Calculated properties

| compound | symmetry | case | functional | remark | result | measured |
|---|---|---|---|---|---|---|
| OsBe<sub>4</sub>Ge | F-43m | on the lattice of Be4FeGe | DFT (r2SCAN) | doubtful | second-order elastic constant C<sub>12</sub> 145.3 GPa | - |
| FeB<sub>2</sub> | P6/mmm | - | DFT-PBEsol | - | second-order elastic constant C<sub>12</sub> 235.9 GPa; second-order elastic constant C<sub>13</sub> 226.0 GPa; second-order elastic constant C<sub>33</sub> 341.0 GPa; second-order elastic constant C<sub>44</sub> 145.6 GPa; largest local magnetic moment (spin contribution) 0.595 μB; polycrystalline Poisson's ratio ν (Hill average) 0.298 | - |
| Cr6SnP | Pm-3 | - | DFT (r2SCAN) | - | second-order elastic constant C<sub>12</sub> 126.6 GPa; second-order elastic constant C<sub>44</sub> 94.85 GPa | - |
| Fe2In | P-3m1 | on the lattice of Fe2Al | DFT (r2SCAN) | - | second-order elastic constant C<sub>12</sub> 212.2 GPa; second-order elastic constant C<sub>13</sub> 160.7 GPa; second-order elastic constant C<sub>33</sub> 540.7 GPa; second-order elastic constant C<sub>44</sub> 92.62 GPa; largest local magnetic moment (spin contribution) 2.546 μB; polycrystalline Poisson's ratio ν (Hill average) 0.343 | - |
| RhVTe | F-43m | - | DFT-PBEsol | - | second-order elastic constant C<sub>12</sub> 122.6 GPa; second-order elastic constant C<sub>44</sub> 30.15 GPa; largest local magnetic moment (spin contribution) 1.913 μB; polycrystalline Poisson's ratio ν (Hill average) 0.412; polycrystalline longitudinal sound velocity 4.494 km/s; polycrystalline shear wave velocity 1.736 km/s | - |
| MnIn | P4/mmm | - | DFT (r2SCAN) | - | second-order elastic constant C<sub>12</sub> 37.81 GPa; second-order elastic constant C<sub>13</sub> 31.03 GPa; second-order elastic constant C<sub>33</sub> 87.09 GPa; second-order elastic constant C<sub>44</sub> 34.09 GPa; largest local magnetic moment (spin contribution) 3.944 μB; polycrystalline Poisson's ratio ν (Hill average) 0.230 | - |
| Ni | R-3m | - | DFT (r2SCAN) | - | second-order elastic constant C<sub>12</sub> 154.9 GPa; second-order elastic constant C<sub>13</sub> 116.7 GPa; second-order elastic constant C<sub>33</sub> 395.3 GPa; second-order elastic constant C<sub>44</sub> 82.84 GPa; largest local magnetic moment (spin contribution) 0.799 μB; polycrystalline Poisson's ratio ν (Hill average) 0.291 | Ni (fcc, Fm-3m): ordered moment = 0.6 μB (for Ni, 0 K, neutron diffraction); Ni (phase not stated): Poisson's ratio = 0.31 (polycrystal, 298 K, wrought, value given for metal and its alloys) |
| ZnRu<sub>2</sub>Mn | Fm-3m | - | DFT (r2SCAN) | not the ground state; doubtful | second-order elastic constant C<sub>12</sub> 169.2 GPa; second-order elastic constant C<sub>44</sub> 141.5 GPa; largest local magnetic moment (spin contribution) 3.329 μB; polycrystalline Poisson's ratio ν (Hill average) 0.311; polycrystalline longitudinal sound velocity 5.521 km/s; polycrystalline shear wave velocity 2.890 km/s | - |